V₃Mn₆Al₂Ga (Immm) by r2SCAN (remark: doubtful) -> volume per atom 13.9 Å^3/atom
TaNbS₂Se₂ (P3m1) by r²SCAN+D3(BJ) -> density 6.578 g/cm^3, nearest-neighbor distance averaged over all atoms 2.509 Å, unit-cell parameter a 3.391 Å, length of lattice vector c 12.57 Å, ⟨dNN⟩ (Nb site, 6-fold coordination) 2.533 Å
IrPtSi (F4̄3m) by HSE06 -> DOS within ~0.2 eV of EF 0.234 states/eV per atom, average vF 13.06 10⁵ m/s
BaCaSr₄In₂O₂ (I4/mmm), [001], [100] shear strain component = +3.38% by PBEsol -> DOS within ~0.2 eV of EF 0.802 states/eV per atom, E(ε) − E(0) 3.321 meV per atom, tangential stress 1.153 GPa
KPdS₆Br (P312) by r2SCAN (remark: doubtful: it relaxed to a cell whose proportions differ from the given one's by over 8%) -> ΔEf 0.26 eV/atom
Ge₂O₃ (R3̄) by HISS -> calculated Eg (direct) 5.101 eV
SnGeSeTe (Pmn2₁) by LDA -> volume per atom 25.8 Å^3/atom
NbNiCuAl (P6̄m2) by PBEsol -> volume per atom 13.6 Å^3/atom
Nb₄Mn (I4/m), +3% equibiaxial strain in (001), other strain components zero by PET-MAD-S 1.6 (machine-learned potential) (remark: without LO-TO splitting) -> highest Γ-point phonon frequency 224 1/cm
geikielite (MgTiO₃) by PBEsol -> frequency of the lowest Γ-point optical mode (negative values denote imaginary frequencies) 222.0 1/cm, isotropic average of the lattice thermal conductivity tensor at 300 K 10.86 W/(m K), lattice thermal conductivity perpendicular to the c axis at 300 K 11.28 W/(m K), lattice thermal conductivity in the c direction at 300 K 10.02 W/(m K), direction-averaged lattice contribution to the thermal conductivity at 300 K with every element isotopically pure 10.97 W/(m K) [expt.: thermal conductivity 6.7 W/(m K) (ceramic, 298 K, 1.7% porosity), thermal conductivity 7.53 W/(m K) (commercial dielectric ceramic grade)]
CdMg₂STe₂ (C222) by PBEsol -> ΔEf -0.75 eV/atom
In₄GaP₄Bi (Imm2) by PBEsol -> frequency of the lowest Γ-point optical mode (negative values denote imaginary frequencies) 16.39 1/cm
AgAlTe₂ (Pmn2₁), +1.6% equibiaxial strain in (100), other strain components zero by PET-OMat-S (machine-learned potential) (remark: without LO-TO splitting) -> highest Γ-point phonon frequency 326 1/cm
Mo₂CuRh (P4/mmm) by BEEF-vdW -> DOS within ~0.2 eV of EF 1.078 states/eV per atom, average vF 3.401 10⁵ m/s
LaZrSi₃ (P6₃/mmc) by PET-OMAD-S (machine-learned potential) (remark: without LO-TO splitting) -> highest Γ-point phonon frequency 491 1/cm
SrInClBr₂ (P2₁/m) by HSE06 -> calculated band gap 3.67 eV
ScZnPO (R3̄m) by PBEsol -> frequency of the lowest Γ-point optical mode (negative values denote imaginary frequencies) 100.0 1/cm
ScNi₄Sb (F4̄3m) by PBEsol -> Hill shear modulus 66.77 GPa, Young's modulus (Voigt–Reuss–Hill average) 176.7 GPa, c11 236.8 GPa, c12 131.8 GPa, c44 78.39 GPa, Voigt-Reuss-Hill Poisson ratio ν_VRH 0.323
CaNi2P2 (I4/mmm) by PET-OMat-S (machine-learned potential) -> ΔEf -0.87 eV/atom
InGa₃Al₂Sb₆ (Pmm2) by PET-OMAD-S+D3(BJ) (machine-learned potential) -> incompressibility 52 GPa
3R-WS2 (R3m), +2.4% biaxial strain in the (0001) plane by HSE06+D3(BJ) -> calculated band gap 1.13 eV [expt.: unstrained WS2 (3R, R3m): optical gap 2.07 eV]
Zn3SSe2 (I-4m2), +1.6% biaxial strain in the (001) plane by B3LYP -> calculated Eg (direct) 2.797 eV
Cs₂SeCl₄Br₂ (I4/mmm) by PBEsol (remark: without LO-TO splitting) -> highest Γ-point phonon frequency 262 1/cm
ordered In₀.₂₅Al₀.₇₅P (P4̄3m), using the InAl₃As₄ cell parameters by DD-RSH-CAM -> calculated Eg (direct) 2.401 eV